{"compound": "Fe₂CoO₄", "space_group": "F4̄3m", "method": "DFT (PBE)", "density [g/cm^3]": 5.301, "avg. NN distance r_NN [Å]": 1.938, "lattice constant a [Å]": 8.378, "mean bond length between the Fe site and its 6 nearest neighbours [Å]": 2.047, "observed": "Fe2CoO4 (spinel, Fd-3m): density = 5.29 g/cm³ (X-ray density)"}
{"compound": "WMoO₅", "space_group": "Amm2", "method": "DFT (PBEsol)", "density [g/cm^3]": 6.511, "avg. NN distance r_NN [Å]": 1.898, "lattice constant a [Å]": 3.784, "b [Å]": 3.742, "c lattice constant [Å]": 12.96, "mean bond length between the Mo site and its 6 nearest neighbours [Å]": 1.967}
{"compound": "VTa₃Se₁₀", "space_group": "P4̄", "method": "DFT (PBEsol)", "density [g/cm^3]": 6.487, "avg. NN distance r_NN [Å]": 2.339, "lattice constant a [Å]": 8.362, "c lattice constant [Å]": 5.065, "mean first-shell distance at the Se site [Å]": 2.403}
{"compound": "SnNb₃", "space_group": "P6₃/mmc", "method": "DFT (PBEsol)", "density [g/cm^3]": 9.001, "avg. NN distance r_NN [Å]": 2.840, "lattice constant a [Å]": 5.887, "c lattice constant [Å]": 4.886, "mean bond length between the Nb site and its 12 nearest neighbours [Å]": 2.953, "observed": "SnNb3 (Cr3Si type, Pm-3n): density = 8.95 g/cm³"}
{"compound": "PtTaS₂Se₂", "space_group": "P3̄m1", "method": "PBE+D3(BJ)", "density [g/cm^3]": 8.433, "avg. NN distance r_NN [Å]": 2.494, "lattice constant a [Å]": 3.512, "c lattice constant [Å]": 11.03, "mean bond length between the Ta site and its 6 nearest neighbours [Å]": 2.605}
{"compound": "ZnTe", "space_group": "F-43m", "method": "DFT (PBE)", "density [g/cm^3]": 5.433, "avg. NN distance r_NN [Å]": 2.676, "lattice constant a [Å]": 6.179, "shortest interatomic distance involving Zn [Å]": 2.676, "observed": "density = 5.636 g/cm³ (300 K), a = 6.104 Å (cubic, 300 K)"}
{"compound": "Tl₂ClBr", "space_group": "Amm2", "method": "DFT (PBEsol)", "density [g/cm^3]": 7.103, "avg. NN distance r_NN [Å]": 3.014, "lattice constant a [Å]": 4.772, "b [Å]": 4.281, "c lattice constant [Å]": 11.99, "mean first-shell distance at the Tl site [Å]": 3.335}
{"compound": "NiVSi", "space_group": "F4̄3m", "method": "DFT (PBEsol)", "density [g/cm^3]": 5.744, "avg. NN distance r_NN [Å]": 2.347, "lattice constant a [Å]": 5.420, "mean bond length between the V site and its 4 nearest neighbours [Å]": 2.347}
{"compound": "FeNiCo₂", "space_group": "I4/mmm", "method": "DFT (PBEsol)", "density [g/cm^3]": 9.120, "avg. NN distance r_NN [Å]": 2.461, "lattice constant a [Å]": 3.480, "c lattice constant [Å]": 6.987, "mean bond length between the Fe site and its 12 nearest neighbours [Å]": 2.464}
{"compound": "B1 GaN", "method": "DFT-LDA", "density [g/cm^3]": 7.585, "avg. NN distance r_NN [Å]": 2.093, "lattice constant a [Å]": 4.185, "shortest interatomic distance involving Ga [Å]": 2.093, "observed": "GaN (wurtzite, P63mc): density = 6.15 g/cm³"}
{"compound": "GaAlBSb3", "space_group": "P3m1", "method": "DFT (PBE)", "density [g/cm^3]": 5.017, "avg. NN distance r_NN [Å]": 2.498, "lattice constant a [Å]": 4.159, "c lattice constant [Å]": 20.89, "mean first-shell distance at the Sb site [Å]": 2.558}
{"compound": "InBNP", "space_group": "P-6m2", "method": "PBE+D3(BJ)", "density [g/cm^3]": 4.163, "avg. NN distance r_NN [Å]": 1.970, "lattice constant a [Å]": 3.413, "c lattice constant [Å]": 6.748, "mean bond length between the In site and its 3 nearest neighbours [Å]": 1.970}
{"compound": "Cd₂SeTe", "space_group": "Pmn2₁", "method": "DFT (PBEsol)", "density [g/cm^3]": 5.758, "avg. NN distance r_NN [Å]": 2.678, "lattice constant a [Å]": 4.447, "b [Å]": 7.699, "c lattice constant [Å]": 7.267, "mean bond length between the Cd site and its 4 nearest neighbours [Å]": 2.727}
{"compound": "TaCaTe₃", "space_group": "P6₃/mmc", "method": "DFT (PBEsol)", "density [g/cm^3]": 6.884, "avg. NN distance r_NN [Å]": 2.945, "lattice constant a [Å]": 7.593, "c lattice constant [Å]": 5.834, "mean bond length between the Ca site and its 12 nearest neighbours [Å]": 3.668}
{"compound": "ZnSiBi2", "space_group": "P3m1", "method": "DFT (PBE)", "density [g/cm^3]": 6.639, "avg. NN distance r_NN [Å]": 2.714, "lattice constant a [Å]": 4.497, "c lattice constant [Å]": 7.305, "mean bond length between the Bi site and its 4 nearest neighbours [Å]": 2.757}
{"compound": "MoTaV₂O₈", "space_group": "Cmmm", "method": "DFT (PBE)", "density [g/cm^3]": 6.386, "avg. NN distance r_NN [Å]": 1.982, "lattice constant a [Å]": 6.606, "b [Å]": 6.721, "c lattice constant [Å]": 5.935, "mean bond length between the Ta site and its 6 nearest neighbours [Å]": 2.013}
{"compound": "Cu₇MgS₆Se₂", "space_group": "P3m1", "method": "r2SCAN meta-GGA", "density [g/cm^3]": 4.582, "avg. NN distance r_NN [Å]": 2.263, "lattice constant a [Å]": 3.731, "c lattice constant [Å]": 24.63, "mean bond length between the Cu site and its 4 nearest neighbours [Å]": 2.283}
{"compound": "L12 Cu₃Pt", "method": "DFT (PBEsol)", "density [g/cm^3]": 12.96, "avg. NN distance r_NN [Å]": 2.595, "lattice constant a [Å]": 3.670, "mean bond length between the Pt site and its 12 nearest neighbours [Å]": 2.595, "observed": "a = 3.717 Å (cubic)"}
{"compound": "Sn2SiO2", "space_group": "I-4m2", "method": "PBE+D3(BJ)", "density [g/cm^3]": 5.276, "avg. NN distance r_NN [Å]": 2.172, "lattice constant a [Å]": 3.727, "c lattice constant [Å]": 13.48, "mean bond length between the Si site and its 4 nearest neighbours [Å]": 2.586}
{"compound": "Ga₄Au₄SSe₇", "space_group": "P3m1", "method": "r2SCAN+D3(BJ)", "density [g/cm^3]": 6.703, "avg. NN distance r_NN [Å]": 2.446, "lattice constant a [Å]": 3.933, "c lattice constant [Å]": 30.55, "mean bond length between the Au site and its 4 nearest neighbours [Å]": 2.519}
{"compound": "SnNbPb₂O₆", "space_group": "Pmm2", "method": "DFT (PBE)", "density [g/cm^3]": 7.310, "avg. NN distance r_NN [Å]": 2.059, "lattice constant a [Å]": 3.964, "b [Å]": 8.073, "c lattice constant [Å]": 5.126, "mean bond length between the Nb site and its 5 nearest neighbours [Å]": 1.962}
{"compound": "TaLaCa₂O₆", "space_group": "Pmm2", "method": "DFT (PBEsol)", "density [g/cm^3]": 4.874, "avg. NN distance r_NN [Å]": 2.046, "lattice constant a [Å]": 3.891, "b [Å]": 7.781, "c lattice constant [Å]": 5.582, "mean bond length between the Ca site and its 6 nearest neighbours [Å]": 2.482}
{"compound": "SnC", "space_group": "P3m1", "method": "rVV10", "density [g/cm^3]": 6.207, "avg. NN distance r_NN [Å]": 2.088, "lattice constant a [Å]": 3.190, "c lattice constant [Å]": 11.90, "mean first-shell distance at the Sn site [Å]": 2.174}
{"compound": "TiHf₃O₈", "space_group": "Cmmm", "method": "r2SCAN meta-GGA", "density [g/cm^3]": 9.557, "avg. NN distance r_NN [Å]": 2.133, "lattice constant a [Å]": 7.031, "b [Å]": 9.962, "c lattice constant [Å]": 3.529, "mean bond length between the Ti site and its 8 nearest neighbours [Å]": 2.124}
{"compound": "AlGaInP₃", "space_group": "Imm2", "method": "DFT (PBEsol)", "density [g/cm^3]": 3.851, "avg. NN distance r_NN [Å]": 2.398, "lattice constant a [Å]": 3.948, "b [Å]": 3.956, "c lattice constant [Å]": 16.81, "mean bond length between the P site and its 4 nearest neighbours [Å]": 2.424}
{"compound": "GaBAsSb", "space_group": "R3m", "method": "DFT (PBE)", "density [g/cm^3]": 5.635, "avg. NN distance r_NN [Å]": 2.281, "lattice constant a [Å]": 3.322, "c lattice constant [Å]": 25.64, "mean bond length between the B site and its 4 nearest neighbours [Å]": 2.113}
{"compound": "GaAl₃P₄", "space_group": "P4̄3m", "system": "+1.5% [001] uniaxial strain", "method": "DFT (PBEsol)", "density [g/cm^3]": 2.781, "avg. NN distance r_NN [Å]": 2.370, "shortest Al–X distance (X in the first shell) [Å]": 2.369, "d_max from Al to its first coordination shell [Å]": 2.371, "mean lateral strain ε_lat [%]": -0.490}
{"compound": "ZrZnBr₆", "space_group": "R3̄", "method": "DFT (PBEsol)", "density [g/cm^3]": 4.848, "avg. NN distance r_NN [Å]": 2.606, "lattice constant a [Å]": 6.517, "c lattice constant [Å]": 17.77, "mean bond length between the Zr site and its 6 nearest neighbours [Å]": 2.618}
{"compound": "Al₅P₂As₂Sb", "space_group": "I4̄m2", "method": "DFT (PBEsol)", "density [g/cm^3]": 3.376, "avg. NN distance r_NN [Å]": 2.441, "lattice constant a [Å]": 4.027, "c lattice constant [Å]": 28.42, "mean bond length between the Al site and its 4 nearest neighbours [Å]": 2.466}
{"compound": "Ag3Pd3Sn2", "space_group": "P-6m2", "method": "r2SCAN meta-GGA", "density [g/cm^3]": 10.58, "avg. NN distance r_NN [Å]": 2.862, "lattice constant a [Å]": 5.857, "c lattice constant [Å]": 4.651, "mean bond length between the Pd site and its 12 nearest neighbours [Å]": 2.898}
{"compound": "InB₇P₅As₃", "space_group": "Cm", "method": "DFT (PBE)", "density [g/cm^3]": 4.197, "avg. NN distance r_NN [Å]": 2.018, "lattice constant a [Å]": 22.59, "b [Å]": 3.370, "c lattice constant [Å]": 5.952, "lattice angle β of the conventional cell [deg]": 95.34}
{"compound": "Cu₂CaP₂", "space_group": "I4/mmm", "method": "DFT (PBEsol)", "density [g/cm^3]": 5.009, "avg. NN distance r_NN [Å]": 2.467, "lattice constant a [Å]": 3.961, "c lattice constant [Å]": 9.682, "mean bond length between the P site and its 5 nearest neighbours [Å]": 2.342}